(10-10) Co2 Ga2 Ge1 surface [P-3m1], 10.2 Å thick film by HISS+SOC (remark: doubtful: it includes the strain energy of another functional's geometry) => surface energy 1.9 J/m2
(11-20) C2 Hf2 N1 Zr1 surface [P-3m1], 9.8 Å thick film by PET-MAD-S 1.6 (machine-learned potential) => surface energy 3.5 J/m2
(110) Rh5 Sr1 Y4 surface [P4/mmm], 7.2 Å thick film by HSE06 (remark: doubtful: it includes the strain energy of another functional's geometry) => surface energy 1.3 J/m2
(11-20) La1 P1 S1 Zn1 surface [R-3m], 8.6 Å thick film by HSE06 => surface energy 0.5 J/m2
(11-20) ordered CaAuP<sub>0.5</sub>Sb<sub>0.5</sub> surface [P3m1], 8.9 Å thick film by PET-OMat-S (machine-learned potential) => surface energy 0.5 J/m2
(110) Ba1 Sn2 Te3 surface [Pmc2<sub>1</sub>], 4.1 Å thick film by r²SCAN => surface energy 0.2 J/m2
(100) Ca1 Pd2 Sb1 surface [Pnma], 11.3 Å thick film by LDA (remark: doubtful: it includes the strain energy of another functional's geometry) => surface energy 1.4 J/m2
(100) Cd1 Mg2 S2 Se1 surface [Cmc2<sub>1</sub>], 18.5 Å thick film by PBEsol => surface energy 0.6 J/m2
(001) Ca1 O6 V2 surface [C2/c], 5.6 Å thick film by r²SCAN => surface energy 0.5 J/m2
Sc3O [P6322], (11-20) surface, 5.6 Å film by PBEsol => surface energy 1.6 J/m2
HfZr2Ti2N5 [I4mm], (110) surface, 4.4 Å film by N12 (remark: doubtful: it includes the strain energy of another functional's geometry) => surface energy 1.5 J/m2
(010) Se3 Sr1 Zr1 surface [Pnma], 5.9 Å thick film by N12 (remark: doubtful: it includes the strain energy of another functional's geometry) => surface energy 0.6 J/m2
CaRuGa2 [Pnma], (001) surface, 8.8 Å film by PBEsol => surface energy 1.3 J/m2
(10-10) Au1 Ca6 Sb2 surface [P-62m], 21.3 Å thick film by PBEsol => surface energy 0.6 J/m2
(010) As2 Ni5 surface [Ibam], 11.2 Å thick film by SevenNet-0 (machine-learned potential) => surface energy 1.5 J/m2
(111) C1 Ni6 Zn2 surface [Fm-3m], 8.3 Å thick film by HSE06 (remark: doubtful: it includes the strain energy of another functional's geometry) => surface energy 2.1 J/m2
(100) Ba2 In1 O4 surface [I4/mmm], 10.5 Å thick film by mBEEF (remark: doubtful: it includes the strain energy of another functional's geometry) => surface energy 0.7 J/m2
CdSe [P42/mnm], (110) surface, 7.9 Å film by HISS (remark: doubtful: it includes the strain energy of another functional's geometry) => surface energy 0.3 J/m2
ScZrTe [P4/nmm], (100) surface, 12.2 Å film by mBEEF (remark: doubtful: it includes the strain energy of another functional's geometry) => surface energy 1.0 J/m2
(11-20) Ga1 Si1 Sr1 surface [P-6m2], 10.4 Å thick film by PET-OMAD-S (machine-learned potential) => surface energy 0.8 J/m2
(100) Pd6 Pt2 V1 surface [Fmmm], 5.8 Å thick film by PET-OMat-S (machine-learned potential) => surface energy 1.7 J/m2
Na2LiCoH6 [P-3m1], (11-20) surface, 7.5 Å film by MACE-MPA-0 (machine-learned potential) => surface energy 0.4 J/m2
Ti3Nb2C4 [C2/m], (001) surface, 13.1 Å film by HSE06 (remark: doubtful: it includes the strain energy of another functional's geometry) => surface energy 2.6 J/m2
Ag4Cu [I4/m], (100) surface, 9.5 Å film by HSE12 (remark: doubtful: it includes the strain energy of another functional's geometry) => surface energy 1.0 J/m2
(110) Ir4 Ni5 surface [I4/mmm], 16.5 Å thick film by HSE03 (remark: doubtful: it includes the strain energy of another functional's geometry) => surface energy 2.6 J/m2
(100) Ag1 Au1 H6 Rb2 surface [I4/mmm], 8.7 Å thick film by LAK (remark: doubtful: it includes the strain energy of another functional's geometry) => surface energy 0.2 J/m2
(10-10) Cs1 Mo2 O8 V1 surface [P-3m1], 14.7 Å thick film by SevenNet-l3i5 (machine-learned potential) => surface energy 0.8 J/m2
(11-20) C3 Si1 Ti1 W1 surface [P3m1], 9.5 Å thick film by PET-OMat-S (machine-learned potential) => surface energy 1.7 J/m2
Y5PtAu4 [P4/mmm], (110) surface, 7.5 Å film by r²SCAN => surface energy 1.1 J/m2
(100) B3 W2 surface [Imm2], 7.6 Å thick film by r²SCAN => surface energy 3.6 J/m2
(11-20) Li1 Lu1 S1 Te1 surface [P3m1], 6.1 Å thick film by PBEsol => surface energy 0.7 J/m2
(101) Ga1 Ru1 Sr1 surface [P4/nmm], 3.8 Å thick film by HSEsol (remark: doubtful: it includes the strain energy of another functional's geometry) => surface energy 1.2 J/m2